Calculated properties

[TASK] missing O atom near the interface of amorphous SiO2 with amorphous InGaZnO4, at a depth of 2.2 Å in amorphous InGaZnO4 from interface 1 (remark: one site in one model; a metastable level in HSE06; the glass itself may hold the carrier; a lower structure may be missing; the same calculation in HSE06 missed its lab check): +2/+1 CTL referenced to the VBM of amorphous InGaZnO4 = 2.26 eV